Task: estimate the r²SCAN+rVV10 result for Ca3Bi2Se6 (R-3m).
Answer: hydrogenic acceptor binding energy 23.6 meV, hydrogenic acceptor radius 13.4 Å, hydrogenic donor binding energy 10.5 meV, orbit radius of a donor electron in the hydrogenic model 29.7 Å and effective static dielectric constant seen by a point charge 23.5

Q: What does r²SCAN+rVV10 give for Sr2CdP2 (Cmc21)?
A: The hydrogenic acceptor binding energy is 38.7 meV, the hydrogenic acceptor radius is 12.0 Å, the hydrogenic donor binding energy is 13.0 meV, the orbit radius of a donor electron in the hydrogenic model is 37.1 Å and the effective static dielectric constant seen by a point charge is 14.9.

Task: estimate the r2SCAN meta-GGA result for chalcopyrite MgSiAs2 (I-42d).
Answer: hydrogenic acceptor binding energy 42.4 meV, hydrogenic acceptor radius 15.4 Å, hydrogenic donor binding energy 42.4 meV, orbit radius of a donor electron in the hydrogenic model 15.7 Å and effective static dielectric constant seen by a point charge 10.8

Task: estimate the r2SCAN meta-GGA result for tetragonal ordered Mg0.5Cd0.5SiP2 (I-4).
Answer: hydrogenic acceptor binding energy 53.3 meV, hydrogenic acceptor radius 12.2 Å, hydrogenic donor binding energy 47.6 meV, orbit radius of a donor electron in the hydrogenic model 13.7 Å and effective static dielectric constant seen by a point charge 11.0

Task: estimate the r2SCAN meta-GGA result for tetragonal MgIn2S4 (P4122).
Answer: hydrogenic acceptor binding energy 121.4 meV, hydrogenic acceptor radius 4.8 Å, hydrogenic donor binding energy 16.1 meV, orbit radius of a donor electron in the hydrogenic model 35.8 Å and effective static dielectric constant seen by a point charge 12.5

Task: estimate the r²SCAN+rVV10 result for monoclinic BaAs2P (C2/m).
Answer: hydrogenic acceptor binding energy 43.5 meV, hydrogenic acceptor radius 11.1 Å, hydrogenic donor binding energy 40.7 meV, orbit radius of a donor electron in the hydrogenic model 11.8 Å and effective static dielectric constant seen by a point charge 14.6

Task: estimate the r2SCAN meta-GGA result for Aurivillius-phase SrBi2Nb2O9 (Cmc21).
Answer: hydrogenic acceptor binding energy 18.9 meV, hydrogenic acceptor radius 4.9 Å and effective static dielectric constant seen by a point charge 81.2

Task: estimate the r²SCAN+rVV10 result for monoclinic LaSnSe3 (P21/c).
Answer: hydrogenic acceptor binding energy 20.8 meV, hydrogenic acceptor radius 15.3 Å, hydrogenic donor binding energy 55.2 meV, orbit radius of a donor electron in the hydrogenic model 5.8 Å and effective static dielectric constant seen by a point charge 23.1

Task: estimate the r²SCAN+rVV10 result for orthorhombic TlBrCl (Fmm2).
Answer: hydrogenic acceptor binding energy 183.5 meV, hydrogenic acceptor radius 4.8 Å and effective static dielectric constant seen by a point charge 9.9

Q: What does r2SCAN meta-GGA give for tetragonal Li2BaSiS4 (I-42m)?
A: The hydrogenic acceptor binding energy is 249.1 meV, the hydrogenic acceptor radius is 3.6 Å, the hydrogenic donor binding energy is 105.7 meV, the orbit radius of a donor electron in the hydrogenic model is 8.2 Å and the effective static dielectric constant seen by a point charge is 8.5.

Q: What does r2SCAN meta-GGA give for monoclinic ordered CdSiAs0.5P1.5 (C2)?
A: The hydrogenic acceptor binding energy is 30.0 meV, the hydrogenic acceptor radius is 18.7 Å, the hydrogenic donor binding energy is 32.9 meV, the orbit radius of a donor electron in the hydrogenic model is 17.4 Å and the effective static dielectric constant seen by a point charge is 12.5.

Task: estimate the r²SCAN+rVV10 result for TiSnO4 (P-421m).
Answer: hydrogenic acceptor binding energy 13.1 meV, hydrogenic acceptor radius 10.1 Å, hydrogenic donor binding energy 10.9 meV, orbit radius of a donor electron in the hydrogenic model 12.0 Å and effective static dielectric constant seen by a point charge 55.4

Q: What does r2SCAN meta-GGA give for orthorhombic Sc2GeS4 (Pnma)?
A: The hydrogenic acceptor binding energy is 8.2 meV, the hydrogenic acceptor radius is 24.7 Å, the hydrogenic donor binding energy is 11.4 meV, the orbit radius of a donor electron in the hydrogenic model is 17.6 Å and the effective static dielectric constant seen by a point charge is 36.9.

Task: estimate the r2SCAN meta-GGA result for orthorhombic Cd2AuAlS4 (Fmm2).
Answer: hydrogenic acceptor binding energy 214.5 meV, hydrogenic acceptor radius 3.8 Å, hydrogenic donor binding energy 45.9 meV, orbit radius of a donor electron in the hydrogenic model 16.7 Å and effective static dielectric constant seen by a point charge 9.5

Q: What does r2SCAN meta-GGA give for trigonal AgInS2 (P3m1)?
A: The hydrogenic acceptor binding energy is 38.0 meV, the hydrogenic acceptor radius is 8.8 Å, the hydrogenic donor binding energy is 4.9 meV, the orbit radius of a donor electron in the hydrogenic model is 71.7 Å and the effective static dielectric constant seen by a point charge is 20.8.

Q: What does r2SCAN meta-GGA give for Zn2TaN3 (Cmc21)?
A: The hydrogenic acceptor binding energy is 193.5 meV, the hydrogenic acceptor radius is 3.1 Å, the hydrogenic donor binding energy is 91.5 meV, the orbit radius of a donor electron in the hydrogenic model is 6.4 Å and the effective static dielectric constant seen by a point charge is 12.1.